{"compound": "orthorhombic Lu2TlF7", "space_group": "Cmmm", "method": "PBEsol", "GH [GPa]": 26.15, "modulus of elasticity (Hill average) [GPa]": 69.62, "Hill-averaged Poisson ratio": 0.331, "longitudinal sound velocity vl (polycrystalline) [km/s]": 3.841, "speed of sound (shear waves, polycrystal) [km/s]": 1.929}
{"compound": "monoclinic Cs2KAu3C6", "space_group": "C2/m", "method": "r2SCAN+rVV10", "calculated bandgap energy [eV]": 2.04}
{"compound": "rhombohedral Sb2Te3", "space_group": "R-3m", "system": "Ni substituting for Sb, 1 in 14", "method": "r2SCAN+rVV10", "substitution energy E_sub [eV]": 0.62}
{"compound": "orthorhombic LiCNS", "space_group": "Pnma", "system": "(010) surface plane, d_slab = 5.4 Å", "method": "r2SCAN", "remark": "doubtful: the cells may differ in a second way, such as a distortion that only some of them made, so their differences needn't come from the stated change", "electron affinity (EA) [eV]": 2.51}
{"compound": "Ni3Ti-type TiPd3", "system": "antimony incorporated on the titanium sublattice (Sb_Ti) (site 2 of 2), substitution level 1/12", "method": "r2SCAN", "cell length a [Å]": 5.524, "lattice parameter c [Å]": 9.009, "mean dopant-site bond length (CN = 12) [Å]": 2.816, "relative change in volume per atom [%]": 0.853}
{"compound": "tetragonal Fe2IrCo2NiGa2", "space_group": "P-4m2", "method": "r2SCAN", "electronic density of states near the Fermi level (within about 0.4 eV) [states/eV per atom]": 0.444, "degree of spin polarisation around EF [%]": -34.74, "max. atomic spin moment ms [μB]": 3.017}
{"compound": "trigonal Mg2MnI6", "space_group": "P-31m", "system": "ultrathin sheet, number of layers: 2", "method": "LDA", "calculated bandgap energy [eV]": 1.83}
{"compound": "Ca2Ir3PtSi4", "space_group": "C222", "system": "Mn substituting for Ir (4-fold site), 1 in 9", "method": "r2SCAN", "electronic density of states near the Fermi level (within about 0.4 eV) [states/eV per atom]": 0.472, "degree of spin polarisation around EF [%]": -3.07, "total magnetic moment per cell [μB]": 3.288, "max. atomic spin moment ms [μB]": 3.629}
{"compound": "NiAs-type MgTe", "space_group": "P63/mmc", "system": "Ta substituting for Mg, 1 in 36", "method": "PET-OMat-S (machine-learned potential)", "substitution energy E_sub [eV]": 2.80}
{"compound": "ZrNb3Al2C2", "space_group": "P3m1", "method": "r2SCAN", "electronic density of states near the Fermi level (within about 0.4 eV) [states/eV per atom]": 0.347}
{"compound": "tetragonal Fe5Co3", "space_group": "I4/mmm", "system": "(100) surface plane, d_slab = 5.9 Å", "method": "HSE06", "magnetization M [Bohr magnetons per atom]": 2.60}
{"compound": "Sn6Te2Se3", "space_group": "C2", "method": "MS0", "remark": "doubtful: it includes the strain energy of another functional's geometry", "heat of formation [eV atom⁻¹]": -0.16}
{"compound": "cubic Ta3Mo13", "space_group": "Pm-3m", "method": "r2SCAN", "remark": "doubtful", "electronic density of states near the Fermi level (within about 0.4 eV) [states/eV per atom]": 0.439, "GH [GPa]": 118.5, "modulus of elasticity (Hill average) [GPa]": 308.8, "elastic tensor component C11 [GPa]": 474.9, "Hill-averaged Poisson ratio": 0.303, "longitudinal sound velocity vl (polycrystalline) [km/s]": 6.005}
{"compound": "Chevrel-phase Mo3Se4", "system": "cadmium incorporated on the molybdenum sublattice (Cd_Mo), substitution level 1/12", "method": "OFR2", "remark": "doubtful: it includes the strain energy of another functional's geometry", "substitution energy E_sub [eV]": 1.69}
{"compound": "tetragonal Mg2SiO4", "space_group": "I-42d", "system": "selenium incorporated on the oxygen sublattice (Se_O), substitution level 1/24", "method": "optB88-vdW", "calculated largest spacing between adjacent energy levels near the Fermi level [eV]": 2.888, "calculated energy separation between the highest filled and lowest empty states [eV]": 2.888, "experiment": "undoped Mg2SiO4 (forsterite, Pnma): band gap 7.8 eV"}
{"compound": "GeBiSbTe4", "system": "Sn substituting for Bi in a sheet, 1 in 4", "method": "LAK", "remark": "doubtful: the k-mesh, or the interpolation on it, may be too coarse", "WF [eV]": 4.81}
{"compound": "hexagonal HfIrGe", "space_group": "P6_3mc", "method": "PET-OMat-S (machine-learned potential)", "bulk modulus K [GPa]": 156}
{"compound": "monoclinic LiC2O2", "space_group": "C2/m", "system": "phosphorus incorporated on the carbon sublattice (P_C) (site 2 of 2), substitution level 1/20", "method": "HSE06", "cell length a [Å]": 7.624, "cell length b [Å]": 9.515, "lattice parameter c [Å]": 3.377, "d_avg (doped site to nearest atom) [Å]": 1.513, "relative change in volume per atom [%]": 3.507}
{"compound": "HfSiC2", "space_group": "Pmc21", "system": "(010) surface, 6.2 Å film", "method": "HSE06", "calculated bandgap energy [eV]": 1.25}
{"compound": "trigonal Ta2TiSi3C6", "space_group": "P3m1", "method": "r2SCAN+D3(BJ)", "electronic density of states near the Fermi level (within about 0.4 eV) [states/eV per atom]": 0.288}
{"compound": "MnFe2Ni3", "space_group": "Amm2", "system": "(010) surface, 5.2 Å film", "method": "LDA", "magnetization M [Bohr magnetons per atom]": 1.85}
{"compound": "Li2BaGeO4", "space_group": "I-42m", "method": "PBEsol", "remark": "without LO-TO splitting", "highest-frequency Γ mode without LO–TO splitting [cm^-1]": 696}
{"compound": "CsMg4As3", "space_group": "P4/mmm", "system": "Ge substituting for As (8-fold site), 1 in 12", "method": "r2SCAN", "substitution energy E_sub [eV]": 2.04}
{"compound": "monoclinic HfCrS2Te2", "space_group": "P2/m", "method": "HSE06", "magnetization M [Bohr magnetons per atom]": 0.44}
{"compound": "tetragonal AgHg2AlS4", "space_group": "I-42m", "system": "(100) surface plane, d_slab = 14.4 Å", "method": "PBEsol", "calculated minimum direct band gap [eV]": 1.094}
{"compound": "monoclinic Co2Ni3Al2", "space_group": "C2/m", "system": "(110) surface plane, d_slab = 9.8 Å", "method": "WC", "electronic density of states near the Fermi level (within about 0.2 eV) [states/eV per atom]": 0.990, "degree of spin polarisation around EF [%]": -44.13, "max. atomic spin moment ms [μB]": 1.374}
{"compound": "RhAsS", "space_group": "P213", "method": "HLE17", "optical absorption threshold at 10 per micron [eV]": 1.607, "reflectance at 589 nm [%]": 53.79, "real part of the complex refractive index at 589 nm": 4.820, "optical constant k at λ = 589 nm": 2.802, "real part of the complex refractive index at 193 nm": 1.185, "optical constant k at λ = 193 nm": 2.125}
{"compound": "rhombohedral Mg2Cd2S3Te", "space_group": "R3m", "system": "(11-20) surface plane, d_slab = 10.5 Å", "method": "HSE12", "calculated minimum direct band gap [eV]": 2.659}
{"compound": "TiNi12Sb3", "space_group": "P4/mmm", "method": "r2SCAN+rVV10", "electronic density of states near the Fermi level (within about 0.4 eV) [states/eV per atom]": 0.647}
{"compound": "monoclinic Ca2PtLi", "space_group": "Cm", "method": "HSE06", "mean atomic volume [Å³ per atom]": 28.1}
{"compound": "Fe6PtPdNi2", "space_group": "P4mm", "method": "PBEsol", "electronic density of states near the Fermi level (within about 0.2 eV) [states/eV per atom]": 0.802, "degree of spin polarisation around EF [%]": -44.32, "max. atomic spin moment ms [μB]": 2.850}
{"compound": "tetragonal CaLa4Zn5", "space_group": "P4/mmm", "system": "(110) surface plane, d_slab = 10.4 Å", "method": "r2SCAN+SOC", "remark": "doubtful: it includes the strain energy of another functional's geometry", "specific surface energy [J/m2]": 0.80}